Simulation summary

formula; space group; theory; electron occupation of the 4d subshell per zirconium atom; zirconium 4d band centre (filled states only, Fermi level at zero) [eV]; electron occupation of the 3d subshell per cobalt atom; cobalt 3d band centre (filled states only, Fermi level at zero) [eV]; electron occupation of the 5s subshell per tin atom; tin 5s band centre (filled states only, Fermi level at zero) [eV]
intermetallic Zr2Co3Sn; P63/mmc; r2SCAN meta-GGA; 3.2; -2.24; 7.7; -2.72; 1.3; -8.67